When Nb2MoGa2(101) surface (P4/mbm) (film 7.8 angstroms in thickness) is calculated with hybrid DFT (HSE06), the calculated band-gap energy is 0.00 eV.
We ran HISS on a slab model of the (100) surface of Ti2RuSi2 (thickness ≈ 9 Å, indices referred to the ordered cell) and found that its calculated band-gap energy is 0.00 eV.
We ran DFT (PBEsol) on Ta4V4Pd (Cm) and found that its calculated band-gap energy is 0.00 eV.
We ran HSE03 on K2AgAuS2(100) surface (C2/m) (film 12.1 angstroms in thickness) and found that its calculated band-gap energy is 2.72 eV.
We ran hybrid DFT (HSE06) on Ba2Sr2P2O(100) surface (I4/mmm) (film 12.1 angstroms in thickness) and found that its calculated band-gap energy is 0.35 eV.
We ran hybrid DFT (HSE06) on Al3BP3As(100) surface (Pmm2) (film 9.2 angstroms in thickness) and found that its calculated band-gap energy is 0.89 eV.
We ran hybrid DFT (HSE06) on CaSc2Pt3 (P4/mmm) and found that its calculated band-gap energy is 0.00 eV.
We ran hybrid DFT (HSE06) on ScAgGa(10-10) surface (P-62m) (film 12.8 angstroms in thickness) and found that its calculated band-gap energy is 0.00 eV.
We ran rMS-RPBEl on AuSn4Sb3 (Pmn21) and found that its calculated band-gap energy is 0.00 eV.
When a slab model of the (11-20) surface of CaLa2Ir (around 8 Å in thickness, indices relative to the ordered structure's axes, outermost Ca exchanged for Y) is calculated with HISS, the calculated band-gap energy is 0.00 eV.
We ran DFT (PBEsol) on ZrAsS(100) surface (Immm) (film 8.9 angstroms in thickness) and found that its calculated band-gap energy is 0.00 eV.
When a slab model of the (100) surface of BaZn2Sb2 (around 13 Å in thickness, indices relative to the ordered structure's axes, outermost Zn exchanged for Hg) is calculated with DFT (PBEsol), the calculated band-gap energy is 0.00 eV.